Simulation summary

Task: estimate the PET-OMat-S (machine-learned potential) result for Pt7AlGe2 (I4/mmm).
Answer: shear modulus (Hill average) 58.48 GPa, Young's modulus (Hill average) 158.9 GPa, elastic constant C11 247.8 GPa, elastic constant C12 168.9 GPa, elastic constant C13 157.3 GPa and elastic constant C33 223.3 GPa

Task: estimate the MACE-MPA-0 (machine-learned potential) result for ZrNb3Si2 (Fmm2).
Answer: shear modulus (Hill average) 101.8 GPa, Young's modulus (Hill average) 260.0 GPa, Poisson's ratio (Hill average) 0.278, longitudinal speed of sound in a polycrystal 6.915 km/s, transverse speed of sound in a polycrystal 3.837 km/s and elastic Debye temperature 494.2 K